Computed values

compound & space group & theory & result \\
\hline
YVSi & P4/nmm & r²SCAN & interband ε2 (3 eV) 9.8; interband ε2 (5 eV) 7.6 \\
Rh$_{2}$GeP & P2$_{1}$/c & r²SCAN & interband ε2 (0.5 eV) 14; interband ε2 (0.75 eV) 17; interband ε2 (1 eV) 11; interband ε2 (1.25 eV) 12; interband ε2 (1.5 eV) 14; interband ε2 (2 eV) 23 \\